First-principles data

The (110) surface of LaYRuCu [F-43m] (7.3 Å film) was studied in GGA-PBEsol, where its computed bandgap energy equals 0.00 eV.
tetragonal IrPd₈ [No. 139] was studied in SevenNet-0 (machine-learned potential), where its K_0 equals 171 GPa.
HfVZrCrN4 [Pmm2] was studied in AM05, where its total magnetic moment per atom equals 0.47 μ_B/atom.
monoclinic MgHg₂SeTe₂(010) surface [No. 8] (6.8 Å film) was studied in GGA-PBEsol, where its CBM depth below vacuum equals 4.00 eV.
A sheet of MnGa2S4 [R3m] (2 layers) was studied in rev-vdW-DF2, where its density of states within about 0.2 eV of the Fermi energy equals 0.314 states/eV per atom, its degree of spin polarisation around E_F equals -0.51 % and its largest on-site spin moment equals 3.867 Bohr magnetons.
A neutral Mg vacancy defect (v_Mg) (site 1 of 3) in monoclinic Mg₃Cd₃S₄Te₂ [No. 6] (24-atom cell) was studied in optB88-vdW (remark: doubtful: the moment doesn't fit the electron count, so bands are partly filled on this k-mesh), where its computed maximum gap around the Fermi energy equals 1.280 eV and its computed E_gap (HOMO-LUMO) equals 0.000 eV.
The (11-20) surface of HfWN [P3m1] (7.8 Å film) was studied in r²SCAN, where its density of states within about 0.2 eV of the Fermi energy equals 0.544 states/eV per atom.
The (110) surface of TiTaWRu [P4mm] (13.3 Å film) was studied in HSE (remark: doubtful: it includes the strain energy of another functional's geometry), where its surface formation energy equals 3.17 J/m².